Calculated properties

optPBE-vdW predicts that Al4NiPtCu2 (Imma, No. 74) (remark: doubtful: it includes the strain energy of another functional's geometry) has a ΔE vs. P4/mmm order of -6.718 meV atom⁻¹.

MACE-MPA-0 (machine-learned potential) predicts that Co2NiIn3 (I4/mmm) (I4/mmm order with 56% unlike pairs) has a ΔE vs. P4/mmm order of 1.742 meV atom⁻¹.

HSEsol predicts that La2AsN (Imma) (remark: doubtful: it includes the strain energy of another functional's geometry) has a ΔE vs. P4/mmm order of -119.5 meV atom⁻¹.

vdW-DF-C09 gives CdPb3S4 (P4/mmm, No. 123) (chemically ordered, P4mm) (remark: doubtful: it includes the strain energy of another functional's geometry) a ΔE vs. P4/mmm order of -0.030 meV atom⁻¹.

r2SCAN gives Mn3Ta2Hf (I4/mmm, No. 139) (ordered, space group I4/mmm, 56% unlike pairs) (remark: doubtful: it includes the strain energy of another functional's geometry) a ΔE vs. P4/mmm order of 4.613 meV atom⁻¹.

LDA predicts that IrRu2Ti3 (I4/mmm, No. 139) (ordered, space group I4/mmm, 67% unlike pairs) (remark: doubtful: it includes the strain energy of another functional's geometry) has a ΔE vs. P4/mmm order of -5.074 meV atom⁻¹.

r2SCAN predicts that Ga6ZrMg (Cm, No. 8) (remark: doubtful) has a ΔE vs. P4/mmm order of -2.420 meV atom⁻¹.

MACE-MPA-0 (machine-learned potential) gives In9LaCa2 (I4/mmm, No. 139) (ordered, space group I4/mmm, 56% unlike pairs) a ΔE vs. P4/mmm order of 6.102 meV atom⁻¹.

vdW-DF-C09 gives CdHgSe2 (R-3m) (remark: doubtful: it includes the strain energy of another functional's geometry) a ΔE vs. P4/mmm order of 10.37 meV atom⁻¹.

GFN1-xTB (tight binding) predicts that ordered PbS0.25Se0.25Te0.5 (I4/mmm, No. 139) has a ΔE vs. P4/mmm order of -26.04 meV atom⁻¹.

PBEsol predicts that Ca3PbSe4 (I4/mmm) has a ΔE vs. P4/mmm order of 0.363 meV atom⁻¹ and an orientationally averaged effective hole mass (harmonic average) of 0.166 mₑ.

r2SCAN-L predicts that Al3Ru4Nb (I4/mmm, No. 139) (remark: doubtful: it includes the strain energy of another functional's geometry) has a ΔE vs. P4/mmm order of 20.46 meV atom⁻¹.

HSE06 gives NbPd6Cu (Amm2) (remark: doubtful: it includes the strain energy of another functional's geometry) a ΔE vs. P4/mmm order of 1.534 meV atom⁻¹.

r2SCAN+rVV10 gives Ni9Pt2Ge (I4/mmm, No. 139) (ordered, space group I4/mmm, 67% unlike pairs) (remark: doubtful: it includes the strain energy of another functional's geometry) a ΔE vs. P4/mmm order of -2.604 meV atom⁻¹.